Task: estimate the r²SCAN result for EuHf(PO4)2 [C2/m, #12].
Answer: quadrupole coupling size (Hf) 1583 MHz, highest NQR line (Hf) 335 MHz, field gradient Vzz (P) -3.19 ×10²¹ V/m² and field gradient's asymmetry (P) 0.01

Q: What does r²SCAN give for Ba6CuIn2N [C2/m, #12]?
A: The quadrupole coupling size (In) is 66.5 MHz, the highest NQR line (In) is 10.6 MHz, the field gradient Vzz (N) is -0.18 ×10²¹ V/m², the field gradient's asymmetry (N) is 0.52, the quadrupole coupling size (N) is 0.087 MHz and the highest NQR line (N) is 0.076 MHz.